Calculated properties

| crystal | symmetry | functional | shear modulus [GPa] | Young's modulus [GPa] | Poisson ratio | density [g/cm³] | hydrostatic bulk modulus [GPa] | universal anisotropy index |
|---|---|---|---|---|---|---|---|---|
| TaNi2Rh | P4/mmm | DFT (r2SCAN) | 124 | 321 | 0.29 | 12.9 | 255 | 0.32 |